Simulation summary

In2Ga2SeTe3 in Fmm2, under biaxial strain of -1.5% in the (100) plane; RPBE (remark: doubtful: the gap is so narrow that the bands may be inverted); conduction-band effective mass 0.19 m0